We ran PET-OMAD-S (machine-learned potential) on BiMgBaBr [R-3m, #166] and found that its softest optical mode frequency at q = 0 (negative if unstable) is 35.67 cm^-1.
When Cu2NdGe2 [I4/mmm, #139] is calculated with PBEsol, the softest optical mode frequency at q = 0 (negative if unstable) is 53.47 cm^-1.